First-principles data

B2 Mo1 Ru5 Zr2 (P4/mbm)
functional: r2SCAN
Re εr at 633 nm wavelength: 14
optical dielectric constant (imaginary part, 633 nm): 35

B4 Hf1 V3 (Pmm2)
functional: r2SCAN
product of resistivity and electron mean free path along the least favourable axis: 28.9 ×10⁻¹⁶ Ω m²

superfluorous phase B (Mg10Si3O14F4)
functional: r2SCAN
Pugh ratio (K/G): 1.54
P-wave velocity VP: 9.10 km s⁻¹
transverse elastic wave velocity vt: 5.37 km s⁻¹
mean sound velocity vm: 5.95 km s⁻¹
T_Debye: 829 K
theoretical minimum κL: 2.4 W/m-K

Eu1 Mg1 Pb1 (Pnma)
functional: r2SCAN
ħω_p: 1.39 eV
root-mean-square Fermi velocity: 2.88 ×10⁵ m/s
product of resistivity and mean free path: 77.6 ×10⁻¹⁶ Ω m²
plasma frequency along the direction where it is lowest: 1.19 eV
largest principal plasma frequency: 1.52 eV
ρλ along the most favorable axis: 66.3 ×10⁻¹⁶ Ω m²

ZrTi2TaN4 (P2/m)
functional: r2SCAN
Ti–N nearest-neighbor distance: 2.12 Å
Ta–N nearest-neighbor distance: 2.20 Å
Zr–N nearest-neighbor distance: 2.24 Å

YTi6Ge4 (R-3m)
functional: r2SCAN
slope of ln(magnetic moment) vs. ln(volume): 1.74
bulk modulus of elasticity: 115 GPa

Al2 Pd1 Y6 (P4_2/mnm)
functional: r2SCAN
modulus of the aluminum nuclear quadrupole coupling e²Qq/h: 2.24 MHz
highest Al NQR frequency: 0.653 MHz

ordered Cs0.5Rb0.5BF4 (R-3m)
functional: r2SCAN
CBM effective mass: 0.58 m_e